optB88-vdW//rev-vdW-DF2 run on SiBr3 adsorbed on Si-terminated hexagonal MoSi2(10-11) (remark: the same calculation in rev-vdW-DF2 missed its lab check; the surface itself rearranges) finished: E_f [HBr(g)/SiH4(g)/H2(g) reference] = -3.29 eV
HSE run on a-InGaZnO4:O_i, at a site where it rests at charge 0 as a peroxide ion, with O bonded to Zn at 1.95 Å, Zn at 2.06 Å, and O bonded to Ga at 1.90 Å, In at 2.32 Å, Fermi level at the conduction band minimum, against ½O2 (remark: a learned potential made the glass; not checked against measurements, and a related check on crystals missed; one site in one model) finished: E^f (q = 0) = 0.68 eV, E^f (q = -2) = -0.79 eV
RPBE//rev-vdW-DF2 run on CH3N(C)CH2CH2N(CH)CH3 adsorbed on Al/Co-terminated CoAl(110) (remark: the same calculation in rev-vdW-DF2 missed its lab check) finished: E_f [CH4(g)/NH3(g)/H2(g) reference] = 8.10 eV
rev-vdW-DF2 run on Ru(CH3C(CH2)C(CH2)CH2)(CO)3 adsorbed on Ru(10-15) (remark: this method missed its lab check; some starts fell apart, so it may be short-lived) finished: E_f (vs. Ru(s), CH4(g), H2O(g), H2(g)) = 6.77 eV
r2SCAN+rVV10//rev-vdW-DF2 run on CHCCHC/Ir(111) (remark: the same calculation in rev-vdW-DF2 missed its lab check) finished: formation energy w.r.t. CH4(g) + H2(g) = 4.56 eV
optB88-vdW//rev-vdW-DF2 run on CCHCHCCHC/Rh(111) (remark: the same calculation in rev-vdW-DF2 missed its lab check) finished: formation energy w.r.t. CH4(g) + H2(g) = 6.37 eV
HSE run on fluorine interstitial (F_i) in a-In-Ga-Zn-O with In:Ga:Zn = 5:1:6, fluoride site in the -1 state, F bound to 3 Zn (1.95, 2.10, 2.32 Å), E_F at the CB edge, vs. ½F2 (remark: a learned potential made the glass; not checked against measurements; one site in one model) finished: E^f (q = -1) = -2.92 eV
RPBE//rev-vdW-DF2 run on BHBr/Mo(110) (remark: the same calculation in rev-vdW-DF2 missed its lab check) finished: E_f [BH3(g)/HBr(g)/H2(g) reference] = -2.42 eV
RPBE//rev-vdW-DF2 run on atomic Ir adsorbate on the Si-terminated IrSi(011) slab (axis setting b < a < c) (remark: the same calculation in rev-vdW-DF2 missed its lab check) finished: ΔE_form vs. Ir(s) = 1.08 eV
RPBE//rev-vdW-DF2 run on Mo((CH3)3CNH)((CH3)3CN)(NH2) adsorbed on Mo/N-terminated β-Mo2N(001) (remark: the same calculation in rev-vdW-DF2 missed its lab check; the program warned about an electronic state) finished: E_f (vs. Mo(s), CH4(g), NH3(g), H2(g)) = 6.70 eV
HSE run on interstitial O2 in amorphous InGaZnO_x (In:Ga:Zn = 3:1:2), next to a void, where at charge 0 it settles as triplet-state O2, both O atoms lacking metal bonds, Fermi level at the bottom of the conduction band, O2 gas as the reference state (remark: a learned potential made the glass; not checked against measurements, and a related check on crystals missed; without dispersion; one site in one model; includes a lasting rearrangement of the glass) finished: E^f (q = -1) = 0.51 eV, E^f (q = -2) = 0.26 eV
HSE06 (relaxed in HSE06) run on one F atom replacing one O atom in amorphous In-Ga oxide (In:Ga atomic ratio 1:5), on a threefold O site with Ga (1.87, 1.94 Å) and In (2.16 Å) neighbors in the defect-free host, Fermi energy at the conduction band edge, with respect to ½F2 and ½O2 (remark: a learned potential made the glass; not checked against measurements; one site in one model) finished: E^f (q = +1) = -0.03 eV, E^f (q = -1) = -0.36 eV
r2SCAN+rVV10//rev-vdW-DF2 run on SiF3 adsorbed on Ni/Si-terminated NiSi(010) (axes b < a < c) (remark: the same calculation in rev-vdW-DF2 missed its lab check) finished: E_f [HF(g)/SiH4(g)/H2(g) reference] = -4.94 eV
rev-vdW-DF2 run on SiHCH3 adsorbate on Mo5Si3(110), Si-terminated (remark: this method missed its lab check; some starts fell apart, so it may be short-lived) finished: E_f [CH4(g)/SiH4(g)/H2(g) reference] = -0.69 eV
optB88-vdW//rev-vdW-DF2 run on MoF2 adsorbate on Mo3Si(110), Si-terminated (remark: the same calculation in rev-vdW-DF2 missed its lab check) finished: formation energy relative to Mo(s), HF(g) and H2(g) = -1.34 eV
r2SCAN+rVV10//rev-vdW-DF2 run on CHCHCCHCH adsorbed on Ni(111) (remark: the same calculation in rev-vdW-DF2 missed its lab check) finished: formation energy w.r.t. CH4(g) + H2(g) = 5.59 eV